Zr3Ga2 in P4/mbm, +3% shear strain between [100] and [001]
functional: PET-OMat-S (machine-learned potential)
strain energy per atom: 4.884 meV/atom
σ_shear: 2.600 GPa